Simulation summary

Compound  Symmetry  Theory  Re(ε) at 633 nm  Imaginary part of the dielectric function at 633 nm
PtPd9Hf2  P4/mmm, no. 123  r²SCAN  11  31